Q: What does r²SCAN+D4 give for ScPS4 (scandium thiophosphate) (P-1, No. 2)?
A: The net magnetic moment μ is 0.00 μ_B/atom.

Q: What does r²SCAN give for BaI2·2H2O (C2/c, No. 15)?
A: The net magnetic moment μ is 0.00 μ_B/atom.

Task: estimate the GGA-PBEsol result for PtCuIn3Sn (Pmm2).
Answer: net magnetic moment μ 0.00 μ_B/atom

Task: estimate the r²SCAN result for Pd4ZnAl3 (Im-3m, No. 229).
Answer: net magnetic moment μ 0.00 μ_B/atom

Q: What does r²SCAN give for KCu10Se2 (P4/mmm, No. 123)?
A: The net magnetic moment μ is 0.00 μ_B/atom.

Task: estimate the r²SCAN result for CaBeB2O5 (I-4, No. 82).
Answer: net magnetic moment μ 0.00 μ_B/atom

Task: estimate the r²SCAN result for LiBF4 (lithium tetrafluoroborate) (Pmn21, No. 31).
Answer: net magnetic moment μ 0.00 μ_B/atom

Q: What does r²SCAN+D4 give for Bi2WO6 (bismuth tungstate) (Fmm2, No. 42)?
A: The net magnetic moment μ is 0.00 μ_B/atom.

Task: estimate the r²SCAN result for MgHf4C3 (R-3m, No. 166).
Answer: net magnetic moment μ 0.00 μ_B/atom

Q: What does GGA-PBEsol give for Ta2MoBC2 (Cmcm, No. 63)?
A: The net magnetic moment μ is 0.00 μ_B/atom.

Q: What does r²SCAN+rVV10 give for NaBP2O7 (P-1)?
A: The net magnetic moment μ is 0.00 μ_B/atom.

Q: What does r²SCAN+rVV10 give for Pt3Pb2Se2 (Pmmn)?
A: The net magnetic moment μ is 0.00 μ_B/atom.

Q: What does r²SCAN give for Na4CuAu (I422, No. 97)?
A: The net magnetic moment μ is 0.00 μ_B/atom.

Q: What does r²SCAN give for NbFeIr2 (P4/mmm, No. 123)?
A: The net magnetic moment μ is 0.00 μ_B/atom.

Task: estimate the r²SCAN+rVV10 result for K3Au2Tl3 (P-62m, No. 189).
Answer: net magnetic moment μ 0.00 μ_B/atom

Task: estimate the r²SCAN result for BaSnGe3 (I4mm, No. 107).
Answer: net magnetic moment μ 0.00 μ_B/atom